Simulation summary

According to r²SCAN+rVV10 with HSE06 band edges, a tetragonal AgAlSe<sub>2</sub>(103)/rhombohedral MoS<sub>2</sub>(0001) stack has a valence offset (film less substrate) of -0.44 eV and a conduction offset (film less substrate) of 0.47 eV. According to r²SCAN+rVV10 with HSE06 band edges, P-3m1 Sb2Te(0001) on R3m InGaZnO4(11-20) (remark: this method failed a lab check: a barrier's change between two metals on one substrate) has an electron barrier of 0.70 eV and a hole barrier of 2.28 eV. At the r²SCAN+rVV10 level, the BeO(11−20) (wurtzite structure)/Sb(0001) interface (remark: this method failed a lab check: a work of adhesion's change between two substrates) shows a work of separation of 0.24 J/m², a work of adhesion (at most twice the metal's surface energy) of 0.24 J/m² and a contact angle of 102 degrees. At the r²SCAN+rVV10 level, a two-layer PdTe slab (remark: this method failed a lab check: work of separation) shows a work of separation of 0.847 J/m².